DFT results

| Crystal | Space group | Case | Theory | Remark | Electron effective mass [electron masses] |
|---|---|---|---|---|---|
| monoclinic CdHgSn₂Te₄ | Cm | - | PBEsol | - | 0.19 |
| monoclinic ordered Cd₀.₂₅Zn₀.₇₅F₂ | C2/m | - | LDA | - | 0.42 |
| orthorhombic In₂Se₄Zn | Aem2 | biaxially strained by -1.2% in the (001) plane | SCAN | - | 0.13 |
| orthorhombic BaO₃SrZn | Imm2 | - | PBEsol | doubtful | 0.59 |